According to r2SCAN, orthorhombic Pt3RuLa4 (space group Pmm2, #25) (remark: the crystal is unstable) has a −ΔE_rxn for H2 uptake of 1.89 eV per molecule. According to r2SCAN+rVV10, tetragonal Hg2AgBSe4 (space group I-4, #82) has a crystallographic density Dx of 7.31 g/cm3, a decomposition energy ΔEd (compound minus competing phases) of 49 meV atom⁻¹ and a cohesive energy of 2.88 eV/atom.